Relaxed structures from a DFT study of Ag on Al's site in YAl3N4 (Cm)

They can include metastable forms and reference structures, such as a clean host or a free molecule. Learned potentials proposed many of the starting structures, and made any amorphous part.

A periodic cell (AgAl26N36Y9, charge +4), relaxed in r2SCAN with forces of up to 0.42 eV/Å left:
72
Lattice="0 -9.8123 0 9.1326 0 5.0285 -8.6343 -4.9061 5.0669" pbc="T T T"
Y 0.042 -3.16 0.037
Y -0.04 -9.848 0.136
N 0.181 -8.129 1.312
N 0.132 -4.843 1.274
N 0.365 -1.627 1.729
Al 2.215 -1.587 1.759
Al 1.956 -8.085 1.999
Al 1.847 -4.884 2.026
Al -1.429 -8.096 2.309
Al -1.381 -4.939 2.367
Al -1.426 -1.763 2.45
N -1.761 -9.818 3.013
N 4.746 -8.148 3.373
N -1.194 -6.552 3.378
N 4.744 -4.913 3.388
Ag 0.576 -9.949 3.469
N -1.257 -3.352 3.5
N 4.522 -1.636 3.454
N 1.511 -8.023 3.836
N -4.693 -3.302 3.837
N -4.738 -9.825 3.914
N -4.597 -6.522 3.94
N 1.289 -4.936 3.906
N 7.204 -3.242 3.977
N 7.179 -0.046 3.995
Al 0.433 -6.622 4.364
Al -5.532 -4.913 4.385
Al 6.328 -4.916 4.439
Al -5.498 -11.546 4.532
Al 6.297 -8.194 4.483
Al -5.452 -8.107 4.511
Al 6.203 -1.662 4.499
Al 0.126 -3.751 4.645
Y 2.858 -11.412 5.019
Y -2.743 -9.787 4.974
Y -2.665 -6.503 5.008
Y 3.23 -4.955 4.987
Y -2.866 -3.323 5.017
Y 3.317 -8.23 5.061
N 0.699 -10.127 5.915
N -2.566 -11.448 6.305
N 3.648 -9.968 6.311
N 3.296 -3.253 6.269
N -2.578 -8.152 6.368
N 5.991 -8.087 6.381
N 3.325 -6.553 6.387
N -2.493 -4.9 6.419
N 6.004 -4.925 6.439
N -5.68 -4.824 6.383
N 6.095 -1.8 6.416
N -5.773 -11.398 6.462
N -5.733 -8.194 6.467
N 0.107 -6.562 6.517
N 0.115 -3.354 6.534
N 0.043 -9.491 6.583
Al 5.019 -3.295 7.01
Al 5.432 -9.86 7.087
Al 5.041 -6.527 7.079
Al -0.842 -5.001 7.229
Al -1.148 -11.955 7.26
Al -1.043 -7.871 7.266
Al -4.047 -11.421 7.482
Al -4.039 -8.194 7.519
Al 1.871 -6.579 7.493
Al -3.994 -4.887 7.519
Al 1.948 -3.323 7.537
Al 2.754 -9.847 7.883
N 2.087 -11.482 8.458
N 2.06 -8.216 8.516
N 1.912 -4.956 8.532
N -1.426 -11.496 8.999
Y 0.543 -11.404 10.002

A periodic cell (AgAl26N36Y9, charge +1, atomic moments summing to 2.4 μB), relaxed in r2SCAN with forces of up to 0.13 eV/Å left:
72
Lattice="0 -9.8123 0 9.1326 0 5.0285 -8.6343 -4.9061 5.0669" pbc="T T T"
Y -0.004 -9.812 0.048
N 0.137 -4.912 1.318
N 0.177 -8.132 1.362
N 0.18 -1.681 1.359
Al 1.945 -8.125 1.995
Al 1.859 -4.907 2.049
Al 1.945 -1.688 1.995
Al -1.381 -8.095 2.376
Al -1.362 -4.909 2.426
Al -1.381 -1.721 2.374
N -1.317 -9.816 3.146
N 4.66 -8.175 3.437
N -1.241 -6.532 3.438
N 4.723 -4.908 3.424
N -1.241 -3.285 3.436
N 4.665 -1.641 3.434
N 1.367 -7.93 3.789
N 1.366 -1.879 3.793
N 1.28 -4.904 3.925
N -4.518 -9.811 3.982
N 7.2 -9.811 3.97
N 7.177 -6.57 3.99
N -4.612 -6.523 3.953
N -4.613 -3.286 3.952
N 7.179 -3.243 3.991
Al -5.45 -11.436 4.478
Al -5.45 -8.186 4.477
Al 6.283 -8.181 4.47
Al 0.373 -6.473 4.462
Al -5.516 -4.906 4.463
Al 6.317 -4.907 4.482
Al 0.372 -3.339 4.463
Al 6.286 -1.631 4.467
Ag 0.398 -9.805 4.598
Y -2.545 -9.812 5.024
Y 3.209 -4.909 5.016
Y -2.711 -13.081 5.075
Y 3.153 -11.429 5.054
Y 3.144 -8.195 5.056
Y -2.71 -6.54 5.078
N -2.555 -11.419 6.405
N 3.381 -9.813 6.424
N -2.555 -8.206 6.406
N 3.341 -6.543 6.369
N -2.561 -4.904 6.426
N 3.342 -3.271 6.365
N -5.77 -11.423 6.473
N -5.772 -8.202 6.474
N 6.008 -8.151 6.478
N 0.102 -6.545 6.514
N -5.809 -4.906 6.493
N 6.013 -4.906 6.497
N 0.103 -3.267 6.516
N 6.009 -1.662 6.476
N 0.087 -9.814 6.885
Al 5.111 -9.812 7.137
Al 5.045 -6.533 7.115
Al 5.044 -3.28 7.113
Al -0.869 -11.45 7.21
Al -0.868 -8.176 7.209
Al -0.852 -4.905 7.166
Al -4.043 -11.434 7.509
Al -4.043 -8.195 7.508
Al 1.882 -6.538 7.508
Al -4.054 -4.907 7.519
Al 1.884 -3.276 7.505
Al 1.895 -9.812 7.572
N 2.077 -11.463 8.502
N 2.076 -8.161 8.506
N 1.976 -4.907 8.505
Y 0.523 -11.446 10.047
Y 0.522 -8.187 10.052
